First-principles data

When the reaction O-VCl3* + NH3 → O-VCl2(NH2)* + HCl (co-reactant's ligand exchange; following O-H* + VCl4 → O-VCl3* + HCl; the grafted V is bonded to one O and one OH of the surface) on α-cristobalite SiO2(101) with 4.9 single silanols per nm² (1.63 nm² cell) is calculated with r2SCAN+rVV10, the TS distance between the V and N atoms that become bonded is 1.90 angstrom, the TS distance between the H and O atoms that become bonded is 1.03 angstrom, the TS distance between the H and Cl atoms that become bonded is 1.44 angstrom, the transition-state interatomic distance of the N–H bond broken in the reaction is 1.68 angstrom, the transition-state interatomic distance of the O–H bond broken in the reaction is 1.36 angstrom and the transition-state interatomic distance of the V–Cl bond broken in the reaction is 2.59 angstrom.